- KNaS4 in I-42d: r2SCAN+rVV10 density 2.14 g/cm³, energy above competing phases 7 meV/atom, cohesive energy 3.16 eV/atom